formula  symmetry  case  theory  remark  result
TaGe2  I4/mmm, tetragonal  in the MoGe2 lattice  DFT-PBEsol  -  N(E) within ~0.2 eV of EF 0.255 states/eV per atom; average band velocity magnitude at EF 8.194 10⁵ m/s
Ti2Nb2MoN5  Cm, monoclinic  +3.6% biaxial (001) strain at constant perpendicular cell length  DFT-PBEsol  -  N(E) within ~0.2 eV of EF 0.494 states/eV per atom; energy difference ΔE with respect to the unstrained lattice 55.19 meV/atom; direction-averaged in-plane stress σip (positive for tension) 22.73 GPa
AuPd3  Pm-3m, cubic  in the AuAg3 lattice  DFT-r2SCAN  -  N(E) within ~0.2 eV of EF 1.273 states/eV per atom
TiWNi2Si4  P2/m, monoclinic  -  DFT-PBEsol  -  N(E) within ~0.2 eV of EF 0.465 states/eV per atom
VNI  -  sheet, on the lattice of TaNI  PW91  -  N(E) within ~0.2 eV of EF 0.954 states/eV per atom
NbWSe2Te2  P-6m2, hexagonal  -  SCAN  -  N(E) within ~0.2 eV of EF 0.589 states/eV per atom
MoCo3  Pm-3m  -  DFT-r2SCAN  -  N(E) within ~0.2 eV of EF 0.512 states/eV per atom; average band velocity magnitude at EF 2.981 10⁵ m/s; spin polarisation in the vicinity of the Fermi level 6.36 %; highest spin moment of any atom 0.523 μ_B
ordered Ge0.2Si0.8C  R3m, rhombohedral  under 1.5 GPa pressure  DFT (LDA)  doubtful  N(E) within ~0.2 eV of EF 0.186 states/eV per atom